Computed values

r2SCAN meta-GGA predicts that a (0001)-oriented A-type Sc₂O₃ surface (d_slab = 16.7 Å) has a conduction band minimum below the vacuum level of 3.1 eV. MACE-MPA-0+D3(BJ) (machine-learned potential) predicts that cadmium zinc oxide (CdZnO₂) in Cm has a mean atomic volume of 14 Å³ per atom. GW (G₀W₀@PBE) predicts that HfCd₂SiO₆ in Cm has a theoretical electronic band gap of 3.3 eV. PBE+D3(BJ) gives a nanosheet of Sb₄Se₃Te₃ in C2/m (1L) a cleaving energy of 0.4 J m⁻².